Crystal, Space group, Case, Theory, OH adsorption potential (r2SCAN) [V], Electrosorption valency of OH (r2SCAN)
MnAu3Sn4, "P-3m1, trigonal", pH: 0, r²SCAN, -0.66, -1.4